Computed values

Calculations on Hf$_{2}$PdGa (space group P4/mmm) with DFT-r2SCAN yield a unscreened plasma energy of free electrons of 4.47 eV, a least unscreened plasma energy over polarisations of 3.85 eV, a lowest plasmon of 14.66 eV, a plasmonic quality −ε1/ε2 at 633 nm of 0.01, a sunlight absorbed by an opaque piece of 42 % and a daylight through a 10 nm film of 24 %.